Calculated properties

When L12 Ag₃In ([111] axis strained uniaxially by +1%) is calculated with HISS (remark: doubtful: the k-mesh, or the interpolation on it, may be too coarse; without LO-TO splitting), the highest phonon wavenumber at q = 0 (without LO–TO splitting) is 146 cm^-1.